{"compound": "TiBr3", "system": "sheet, +1.5% uniaxial strain along a shortest lattice vector", "method": "DFT (PBEsol)", "theoretical electronic band gap [eV]": 0.00}
{"compound": "InAl3PAs3", "space_group": "Pm", "system": "-1.6% uniaxial strain along [001]", "method": "DFT-LDA", "theoretical electronic band gap [eV]": 1.07}